Simulation summary

Formula, Theory, Remark, Result
Ge0.08Si0.11Sb0.25Te0.56 glass, a learned potential, -, density 5.316 g/cm³; number density 28.892 atoms/nm³; mean coordination 2.902
"B–N glass (70 at.% B and 30 at.% N, density 2.633 g/cm³)", r2SCAN+rVV10, a learned potential made the glass, pressure -1.0 GPa
In0.53Ga0.47O1.5 glass, r2SCAN+rVV10, a learned potential made the glass, density 6.203 g/cm³; Young's modulus 115.288 GPa; mean coordination of the cations 5.220; mean bond length 2.053 Å; formation energy -1.888 eV/atom
Sn0.6In0.26Ga0.14O1.8 glass, r2SCAN+rVV10, a learned potential made the glass, mean Born charge (Ga) 3.06 e; mean Born charge (In) 3.37 e; mean Born charge (O) -2.10 e; mean Born charge (Sn) 4.08 e
"C-Si-H glass (30 at.% Si and 5 at.% H, balance C, density 2.129 g/cm³)", r2SCAN+rVV10, a learned potential made the glass, Young's modulus 145.781 GPa; mean coordination 3.421; mean bond length 1.772 Å; formation energy 0.489 eV/atom; pressure -2.083 GPa
amorphous Si94Y6 oxynitride with 9% N, HSE, a learned potential made the glass, calculated gap with tail states 5.668 eV
Zr0.62Hf0.38O2 glass, r2SCAN+rVV10, a learned potential made the glass, density 6.997 g/cm³; Young's modulus 140.708 GPa; mean coordination of the cations 6.498; mean bond length 2.120 Å; formation energy -3.681 eV/atom
amorphous Si88Al12 oxynitride with 37% N, r2SCAN+rVV10, a learned potential made the glass, electronic dielectric constant 2.91; static dielectric constant 6.00
La0.39Sc0.31Al0.3O1.5 glass, r2SCAN+rVV10, a learned potential made the glass, density 4.690 g/cm³; Young's modulus 100.082 GPa; mean coordination of the cations 5.662; mean bond length 2.211 Å; formation energy -3.595 eV/atom
Sn0.8In0.12W0.08O2.02 glass, r2SCAN+rVV10, a learned potential made the glass, Cahill-Pohl minimum thermal conductivity at 300 K 0.93 W/(m K); Cahill-Pohl minimum thermal conductivity at high temperature 1.0 W/(m K); longitudinal speed of sound 5.04 km/s; transverse speed of sound 2.60 km/s
amorphous N55Si45 at 2.714 g/cm³, r2SCAN+rVV10, a learned potential made the glass, Cahill-Pohl minimum thermal conductivity at 300 K 1.5 W/(m K); Cahill-Pohl minimum thermal conductivity at high temperature 2.2 W/(m K); longitudinal speed of sound 9.70 km/s; transverse speed of sound 5.83 km/s
amorphous Al53La38Zr9 oxide, r2SCAN+rVV10, a learned potential made the glass, mean Born charge (Al) 2.72 e; mean Born charge (La) 4.01 e; mean Born charge (O) -2.19 e; mean Born charge (Zr) 4.62 e
"Si-H glass (18 at.% H, balance Si, density 2.229 g/cm³)", r2SCAN+rVV10, a learned potential made the glass; this method failed its lab check; its conductivities tend to be low, Allen-Feldman thermal conductivity (100 K) 0.391 W/(m K); Allen-Feldman thermal conductivity (150 K) 0.508 W/(m K); Allen-Feldman thermal conductivity (200 K) 0.577 W/(m K); Allen-Feldman thermal conductivity (250 K) 0.620 W/(m K); Allen-Feldman thermal conductivity (400 K) 0.676 W/(m K); Allen-Feldman thermal conductivity (500 K) 0.692 W/(m K)
amorphous B80Si11N9 at 1.850 g/cm³, r2SCAN+rVV10, a learned potential made the glass; this method failed its lab check; its conductivities tend to be low, Allen-Feldman thermal conductivity (600 K) 1.19 W/(m K)
Zr0.54La0.31Hf0.15O1.845 glass, r2SCAN+rVV10, a learned potential made the glass, density 6.27 g/cm³
Ge0.05As0.11Se0.84 glass, r2SCAN+rVV10, a learned potential made the glass; this method failed its lab check; its conductivities tend to be low, Allen-Feldman thermal conductivity (600 K) 0.139 W/(m K)